Compound, Symmetry, System, Method, Remark, Result, experimental value
Ba2Cd3Ge4Mg, C222, +1% biaxial strain in the (001) plane, PET-OMAD-S (machine-learned potential), -, lowest zone-centre optic mode frequency (negative when imaginary) 28.41 cm^-1, -
MoW2, Cmmm, -, HSE06, -, lowest zone-centre optic mode frequency (negative when imaginary) 127.2 cm^-1, -
Si7C, Cm, -, GFN1-xTB (tight binding), -, lowest zone-centre optic mode frequency (negative when imaginary) 99.78 cm^-1, -
AgGaMg2Te4, I-42m, -, LDA, -, lowest zone-centre optic mode frequency (negative when imaginary) 37.93 cm^-1, -
HfPd2Sn, Fm-3m, on the lattice of LiPd2Sn, r2SCAN, -, lowest zone-centre optic mode frequency (negative when imaginary) 133.8 cm^-1, -
chalcopyrite MgP2Sn, -, +2.4% uniaxial strain along [110], r2SCAN, -, lowest zone-centre optic mode frequency (negative when imaginary) 91.80 cm^-1; mean electronic dielectric constant ε_∞ 8.154; long-wavelength index of refraction (isotropic average) 2.855, -
full-Heusler GeRu2Ti, -, -, r2SCAN, -, lowest zone-centre optic mode frequency (negative when imaginary) 206.6 cm^-1, -
GeSe3Sn2, P3m1, +1.6% biaxial strain in the (11-20) plane, MACE-MPA-0 (machine-learned potential), -, lowest zone-centre optic mode frequency (negative when imaginary) 32.58 cm^-1, -
CrB2, P63/mmc, -, HISS, -, lowest zone-centre optic mode frequency (negative when imaginary) 169.6 cm^-1, -
Ir5Ru, Cmmm, +2% biaxial strain in the (001) plane, SevenNet-l3i5 (machine-learned potential), -, lowest zone-centre optic mode frequency (negative when imaginary) 73.29 cm^-1, -
Bi2O2Te, I4/mmm, "+1.6% biaxial strain in the (110) plane, other dimensions held", HSE06, -, lowest zone-centre optic mode frequency (negative when imaginary) -36.18 cm^-1, -
IrV, P4/mmm, on the lattice of VNi, HSE06, -, lowest zone-centre optic mode frequency (negative when imaginary) 248.4 cm^-1, -
Cl4CsK2Tl, P2/m, +1.6% biaxial strain in the (001) plane, PBEsol, -, lowest zone-centre optic mode frequency (negative when imaginary) 30.04 cm^-1; mean electronic dielectric constant ε_∞ 2.822; long-wavelength index of refraction (isotropic average) 1.680, -
InPt5, P-62m, -, HSE06, -, lowest zone-centre optic mode frequency (negative when imaginary) 47.09 cm^-1, -
CdS4Zn3, Amm2, on the lattice of MgZn3S4, r2SCAN, -, lowest zone-centre optic mode frequency (negative when imaginary) 47.41 cm^-1; mean electronic dielectric constant ε_∞ 5.473; long-wavelength index of refraction (isotropic average) 2.340, -
LiNiScSi, F-43m, -, HSE06, -, lowest zone-centre optic mode frequency (negative when imaginary) 212.9 cm^-1, -
F2STh, Pmmn, -, PBEsol, -, lowest zone-centre optic mode frequency (negative when imaginary) 70.18 cm^-1, -
Cu2HfY, P4/mmm, -, PBEsol, -, lowest zone-centre optic mode frequency (negative when imaginary) 85.57 cm^-1, -
Cl6Li2Ru, R-3, -, rVV10, -, lowest zone-centre optic mode frequency (negative when imaginary) 89.39 cm^-1, -
PdRhSc2, P4/mmm, -, PBEsol, -, lowest zone-centre optic mode frequency (negative when imaginary) 102.0 cm^-1, -
AlNbRh2, P4/mmm, -, PET-OMAD-S (machine-learned potential), -, lowest zone-centre optic mode frequency (negative when imaginary) 127.6 cm^-1, -
B4HfNi4Zr, Cmmm, +3.6% shear strain between [001] and [010], PET-MAD-S 1.6 (machine-learned potential), -, lowest zone-centre optic mode frequency (negative when imaginary) 134.5 cm^-1, -
AuIn2, Fm-3m, -0.75% uniaxial strain along [110], CHGNet 0.3.0 (machine-learned potential), -, lowest zone-centre optic mode frequency (negative when imaginary) 62.77 cm^-1, -
GaInLi2O4, I-4, -, PET-OMat-S+D3(BJ) (machine-learned potential), -, lowest zone-centre optic mode frequency (negative when imaginary) 152.6 cm^-1, -
O4Pb2Si, I4/mmm, -, PBEsol, -, lowest zone-centre optic mode frequency (negative when imaginary) -48.40 cm^-1; mean electronic dielectric constant ε_∞ 6.811; long-wavelength index of refraction (isotropic average) 2.610; Δn (n_e − n_o) -0.266, O4Pb2Si (amorphous): refractive index = 2.096 (at 589 nm)
CoMnSi4, P4/mmm, on the lattice of MnOsSi4, HSE06, -, lowest zone-centre optic mode frequency (negative when imaginary) 115.9 cm^-1, -
wolframite InO4Ta, -, -, PBEsol, -, lowest zone-centre optic mode frequency (negative when imaginary) 105.1 cm^-1; mean electronic dielectric constant ε_∞ 4.954; long-wavelength index of refraction (isotropic average) 2.226, -
hexagonal Co3N, -, -, r2SCAN, doubtful, lowest zone-centre optic mode frequency (negative when imaginary) -673.5 cm^-1, -
δ-Al3Ni2, -, +1.5% shear strain between [0001] and [11-20], r2SCAN, -, lowest zone-centre optic mode frequency (negative when imaginary) 207.4 cm^-1, -
PbZnSSe, P3m1, -, PET-OMat-S (machine-learned potential), -, lowest zone-centre optic mode frequency (negative when imaginary) 44.68 cm^-1; mean κ_lat (T = 300 K) 2.622 W/(m K); 300 K lattice thermal conductivity (LTC) transverse to the c axis 3.005 W/(m K); phonon thermal conductivity along the c-axis at 300 K 1.857 W/(m K); average lattice thermal conductivity of the isotopically pure crystal at 300 K 2.652 W/(m K), -
CH2N4, P1, at 2 GPa, r²SCAN+D3(BJ), -, lowest zone-centre optic mode frequency (negative when imaginary) 144.6 cm^-1, -
Br2FLa, P6_3/mmc, -, PBEsol+D3, -, lowest zone-centre optic mode frequency (negative when imaginary) 30.47 cm^-1, -